Computed values

compound & symmetry & case & theory & result \\
\hline
monoclinic GaBNP & #12 & sheet, 1-layer & r2SCAN+D3(BJ)-ATM & ionisation energy 5.5 eV \\
tetragonal Y4Sc3(1 0 1) surface & #139 & 6.8-Å-thick slab & PBEsol & WF 3.1 eV \\
Sc2Pt5Zn & Pbam & - & HSEsol & density of electronic states g(E) within roughly 0.4 eV on either side of the Fermi level 0.108 states/eV per atom \\
tetragonal Rb2AsOF5(1 0 0) surface & #107 & 8.9-Å-thick slab & r2SCAN+D3(BJ) & ionisation energy 6.5 eV \\